With AM05, we obtain for Ni5CoO6 [#164] ((0001)-plane biaxial strain: +1.2%) a near-Fermi-level density of states (DOS, window half-width ≈ 0.4 eV) of 0.414 states/eV per atom, a spin polarization near EF of -44.46 %, a largest atomic spin magnetic moment of 2.305 Bohr magnetons, a strain energy of 1.649 meV atom⁻¹ and a half-trace of the in-plane stress tensor (compression negative) of 2.628 GPa.

With DFT-PBEsol, we obtain for In5AgS8 [#216] ((001)-plane biaxial strain: +2%) (remark: doubtful) a near-Fermi-level density of states (DOS, window half-width ≈ 0.4 eV) of 0.037 states/eV per atom.

With DFT-PBEsol, we obtain for TiW2HfO8 [#65] (uniaxially strained by +0.5% along [001]) a near-Fermi-level density of states (DOS, window half-width ≈ 0.4 eV) of 0.410 states/eV per atom, a strain energy of 0.249 meV atom⁻¹ and an applied uniaxial stress (σ > 0 for tension) of 1.661 GPa.

With PBE+D2, we obtain for CdCu2O3 [Cm] a near-Fermi-level density of states (DOS, window half-width ≈ 0.4 eV) of 0.786 states/eV per atom.